DFT results

[r²SCAN+rVV10] ordered GeSe0.75S0.25 (#2), Ag_Ge defect, ordered alloy, Wyckoff position 2i with 1 S and 2 Se neighbors at an average distance of 2.53 Å: distance from the Ag atom to its nearest neighbour, S (charge -1) = 2.48 Å, displacement of the Ag atom from the lattice site (charge -1) = 0.40 Å, distance from the Ag atom to its nearest neighbour, Ge (charge -3) = 2.58 Å, displacement of the Ag atom from the lattice site (charge -3) = 0.80 Å